Simulation summary

Rb7Au5O2 (Immm), N substituting for O, 1 in 4 by HSE → total magnetization of the cell 1 μ_B, maximum spin magnetic moment on a single atom 0.535 μ_B
monoclinic Ga3Al5PAs7 (Pm, #6), neutral gallium self-interstitial (Ga_i), 32-atom supercell, elemental reference states by GGA-PBEsol → formation energy E_f 2.61 eV
Mn4As6S3 (R3m) by r²SCAN (remark: doubtful: the average over energy may be far from the value at the Fermi level itself, and can even change the other way) → average DOS within approximately ±0.4 eV of the Fermi level 0.228 states/eV per atom
orthorhombic thallium lead bromide TlPbBr3 (Cmcm, #63), sulfur atom occupying a bromine lattice site (SBr) (2-fold site), 1 of 18 replaced by RS-DDH → theoretical maximum bandgap in the neighbourhood of the Fermi energy 1.731 eV, theoretical energy gap between occupied and unoccupied states 1.704 eV, total magnetization of the cell 1 μ_B, maximum spin magnetic moment on a single atom 0.251 μ_B
tetragonal Fe-Cu compound FeCu8 (I4/mmm, #139), (001) slab, 7.1 Å thick film by vdW-DF2 (remark: not the ground state) → work function 4.85 eV
rhombohedral magnesium iodide MgI2 (R-3m, #166), freestanding sheet, 2-layer slab by rVV10 → hole eff. mass (directional harmonic avg.) 0.779 m_e
rhombohedral potassium yttrium telluride KYTe2 (R-3m, #166), (10-10) slab, 7.7 Å thick film by GGA-PBEsol → theoretical electronic band gap 0.40 eV
hexagonal KAs4O6Br (P6/mmm, #191), neutral bromine self-interstitial (Br_i), 36 atoms/cell by GAM → total magnetization of the cell 0.999 μ_B, maximum spin magnetic moment on a single atom 0.339 μ_B
2H-CrS2 (P63/mmc, #194), neutral chromium monovacancy (VCr), 24 atoms/cell by r2SCAN+rVV10 (remark: doubtful) → mean radial shift ⟨Δr⟩ of the defect's first neighbours (negative if inward) 0.096 Å, maximum host-atom displacement 0.638 Å
tetragonal copper molybdenum selenide Cu2MoSe4 (P-42m, #111) by DFT-LDA → hole eff. mass (directional harmonic avg.) 1.008 m_e
L12 HfIr3 by GGA-PBEsol → theoretical electronic band gap 0.00 eV
orthorhombic indium gallium aluminum phosphide In3GaAl2P6 (C222, #21) by MS0 → effective mass of electrons 0.18 m_e
monoclinic Mg-Ga-Al compound Mg2Ga2Al3 (C2/m, #12), (100) slab, 14.2 Å thick film by mBEEF → average DOS within approximately ±0.2 eV of the Fermi level 0.353 states/eV per atom
Sc2Zn3Ge (Fmmm) by GGA-PBEsol → average DOS within approximately ±0.4 eV of the Fermi level 0.549 states/eV per atom, Γ-point frequency of the computational cell's topmost phonon branch 265.0 1/cm
monoclinic Pb2As3O6Br (P21/m, #11), silicon atom occupying an arsenic lattice site (SiAs) (site 1 of 3), 1 of 12 replaced by GGA-PBEsol → total magnetization of the cell 1 μ_B
tetragonal vanadium ruthenium silicide VRu3Si2 (P4/mmm, #123), neutral ruthenium-on-silicon antisite (Ru_Si), 24-atom supercell, elemental reference states by r²SCAN (remark: doubtful) → formation energy E_f 2.65 eV